First-principles data

Crystal, Symmetry, Case, Theory, Remark, Result
FeCo, -, "slab cut parallel to the (010) plane, approx. thickness: 10 Å, orientation: {110} (parent cubic basis), substitution: Mn for outermost Fe", DFT (PBE), -, density of states within about 0.2 eV of the Fermi level 0.922 states/eV per atom; spin polarisation near the Fermi level -48.44 %; largest spin moment on one atom 3.263 μB
AlB2-type CrB2, P6/mmm, "(11-20) surface, 7.4 Å film", DFT (PBEsol), -, density of states within about 0.2 eV of the Fermi level 0.607 states/eV per atom; spin polarisation near the Fermi level -9.41 %; largest spin moment on one atom 0.625 μB
NiZrGe₂, #31, -, rSCAN, -, density of states within about 0.2 eV of the Fermi level 0.413 states/eV per atom
Al₂NiPt, #4, "(100)-oriented surface, 14.2 Å thick film", DFT (PBEsol), -, density of states within about 0.2 eV of the Fermi level 0.273 states/eV per atom
Ti₂CN, #164, -, RPBE, -, density of states within about 0.2 eV of the Fermi level 0.421 states/eV per atom; mean Fermi velocity 3.753 10⁵ m/s
Ti4CN3, C2/m, "(010) surface, 6.0 Å film", DFT (r2SCAN), -, density of states within about 0.2 eV of the Fermi level 0.498 states/eV per atom
TiRu, #221, "(110)-oriented surface, 8.6 Å thick film", DFT (LDA), -, density of states within about 0.2 eV of the Fermi level 0.732 states/eV per atom
AuSn2, Fm-3m, -, WC, -, density of states within about 0.2 eV of the Fermi level 0.534 states/eV per atom; mean Fermi velocity 9.612 10⁵ m/s
CuSn4, Ccce, -, DFT (PBEsol), -, density of states within about 0.2 eV of the Fermi level 0.431 states/eV per atom; shear modulus (Hill average) 17.63 GPa; Young's modulus (Hill average) 48.29 GPa; Poisson's ratio (Hill average) 0.369; longitudinal speed of sound in a polycrystal 3.332 km/s; transverse speed of sound in a polycrystal 1.517 km/s
Nb₃CN₂, #12, "(100)-oriented surface, 9.4 Å thick film", DFT (PBEsol), -, density of states within about 0.2 eV of the Fermi level 0.477 states/eV per atom
PbSiGe₂, #8, "(010)-oriented surface, 6.3 Å thick film", DFT (PBE), -, density of states within about 0.2 eV of the Fermi level 0.345 states/eV per atom
InPN₂, #156, "2D sheet, 3L", DFT (LDA), -, density of states within about 0.2 eV of the Fermi level 0.216 states/eV per atom
NiSi, -, "slab cut parallel to the (010) plane, ~8 Å thick", DFT (PBE), -, density of states within about 0.2 eV of the Fermi level 0.295 states/eV per atom
CrW₄, #166, -, PW91, -, density of states within about 0.2 eV of the Fermi level 0.557 states/eV per atom
ordered Hf₀.₅Zr₀.₅, #187, "(112̄0)-oriented surface, 9.5 Å thick film", DFT (LDA), doubtful, density of states within about 0.2 eV of the Fermi level 0.945 states/eV per atom
fcc Pd, -, -, PBE+rVV10L, "doubtful: the average over energy may be far from the value at the Fermi level itself, and can even change the other way", density of states within about 0.2 eV of the Fermi level 2.134 states/eV per atom
Ni₂PI, #8, "(010)-oriented surface, 3.7 Å thick film", DFT (PBE), -, density of states within about 0.2 eV of the Fermi level 0.445 states/eV per atom
MnAs, #62, "(100)-oriented surface, 8.1 Å thick film", DFT (PBE), -, density of states within about 0.2 eV of the Fermi level 0.614 states/eV per atom; spin polarisation near the Fermi level -17.50 %; largest spin moment on one atom 3.193 μB
Ru₂RbGe₂, #70, -, DFT (PBE), doubtful, density of states within about 0.2 eV of the Fermi level 0.501 states/eV per atom
WTaN₂, #156, "(112̄0)-oriented surface, 6.1 Å thick film", DFT (PBE), -, density of states within about 0.2 eV of the Fermi level 0.379 states/eV per atom
AuCuIn8, C222, -, DFT (PBEsol), doubtful, density of states within about 0.2 eV of the Fermi level 0.367 states/eV per atom
AuCu5, -, "(001) film, about 13 Å thick ({111} on the underlying cubic axes)", DFT (r2SCAN), -, density of states within about 0.2 eV of the Fermi level 0.294 states/eV per atom
ordered NiGe₀.₅Si₀.₅, #26, "(010)-oriented surface, 5.6 Å thick film", r2SCAN+rVV10, -, density of states within about 0.2 eV of the Fermi level 0.611 states/eV per atom
NiPdGe₂, #31, -, DFT (PBEsol), -, density of states within about 0.2 eV of the Fermi level 0.263 states/eV per atom